At the optB86b-vdW level, ZrCl<sub>3</sub> (space group P6<sub>3</sub>/mcm) shows a heat of formation of -1.98 eV atom⁻¹. Experimentally, ZrCl3 (phase not stated) has a formation enthalpy of -179 kcal/mol (single crystal, 298.15 K).